## clean Mo(110) surface, N atom (bonded to 2 C and Ta; one of 2 alike) of intact adsorbed Ta(NMe2)5, at a coverage of 0.89/nm²
r²SCAN ΔSCF on r²SCAN+rVV10 geometries results
remark: not checked against measurements; partly dissociated, with a bond stretched by over 18%; at best metastable, as a reacted form is lower
initial-state part of the N 1s shift (relative to N bonded to 2 C and Ta in gaseous Ta(NMe2)5, a mean over 5 such atoms, after adding the adsorbate-free surface's work function): 1.49 eV

## bare β-Si3N4(0001), N atom (bonded to 2 C and Ti) of intact adsorbed Ti(NMe2)4, coverage 0.67 per nm²
r²SCAN ΔSCF on r²SCAN+rVV10 geometries results
remark: not checked against measurements; the surface is metastable, as it has a lower form; at best metastable, as a reacted form is lower
initial-state part of the N 1s shift (relative to N bonded to 2 C and Ti in gaseous Ti(NMe2)4): 3.30 eV

## clean Ir(111) surface, N atom (bonded to C and W) of intact adsorbed W(NtBu)2(NMe2)2, at a coverage of 0.63/nm²
r²SCAN ΔSCF on r²SCAN+rVV10 geometries results
remark: not checked against measurements
initial-state part of the N 1s shift (relative to N bonded to C and W in gaseous W(NtBu)2(NMe2)2, after adding the adsorbate-free surface's work function): 2.12 eV

## hexagonal La2O3(0001) hydroxylated to 10.0 OH groups/nm², N atom (in C6H6N; bonded to H and C, and to 2 La of the surface) of the adsorbed product of the step OH* + aniline → NHPh* + H2O, at a coverage of 0.83/nm²
r²SCAN ΔSCF on r²SCAN+rVV10 geometries results
remark: not checked against measurements; one of several forms of this termination; the surface is metastable, as it has a lower form; the product may have lower forms
initial-state part of the N 1s shift (relative to N bonded to 2 H and C in gaseous aniline): -2.31 eV

## clean (110)-oriented NiAl surface, N atom (in a molecule with no bond to the surface; bonded to 2 C and Ta; N-C 1.44 to 1.45 Å, N-Ta 2.04 Å; one of 4 alike) of intact adsorbed Ta(NMe2)5, at a coverage of 1.08/nm²
r²SCAN ΔSCF on r²SCAN+rVV10 geometries results
remark: not checked against measurements
initial-state part of the N 1s shift (relative to N bonded to 2 C and Ta in gaseous Ta(NMe2)5, a mean over 4 such atoms, after adding the adsorbate-free surface's work function): 0.73 eV